GeSi5 (space group I-4m2) by WC (remark: doubtful: it includes the strain energy of another functional's geometry) → ΔH_f 0.01 eV per atom